Computed values

Calculations on the (11-20) In$_{2}$PAs surface in P3m1 (4.2 Å film) with DFT (PBEsol) yield an ionization potential of 5.45 eV. With DFT (PBE), we obtain for a neutral H interstitial in Si3Ge2Sn in Imm2 (30-atom cell, from the pure elements) (remark: doubtful: it includes the strain energy of another functional's geometry) an E$_{form}$ of 1.49 eV. With DFT (PBE), we obtain for GaAl$_{2}$P$_{3}$ in Cmc2$_{1}$ an enthalpy of formation of -0.56 eV per atom. Calculations on an atomically thin sheet of CrSiTe$_{3}$ with DFT (PBE) yield a unit-cell parameter a of 6.829 Å and a thickness between the outermost atoms of 3.447 Å. With DFT (PBE), we obtain for the (110) surface of InN in F-43m (5.4 Å film) an ionization potential of 5.13 eV. Calculations on the (0001) α-quartz GeO$_{2}$ surface (7.5 Å film) with DFT (PBEsol) yield a conduction band minimum below the vacuum level of 5.05 eV. Calculations on W$_{Mo}$ (next to 1 Mo, 4 Si, 6 Ta and 4 Zr) in Mo$_{2}$Ta$_{3}$Zr$_{3}$Si$_{4}$ in Amm2 (1 in 4) with DFT (PBEsol) yield a DOS near E$_{F}$ (about ±0.4 eV) of 0.636 states/eV per atom. Calculations on an atomically thin sheet of NbS$_{2}$ in R-3m (1 layer) with LDA+SOC yield a computed bandgap energy of 0.00 eV. When bulk NbS2 (2H, P63/mmc) is measured, the band gap is 0 eV (a metal, no gap).